Computed values

Task: estimate the PBEsol result for Si: silicon with 2 B and 1 N added, and 2 Si removed, in charge state −1, structure 03ce9f.
Answer: relative energy (starting structure = 0) -0.39 eV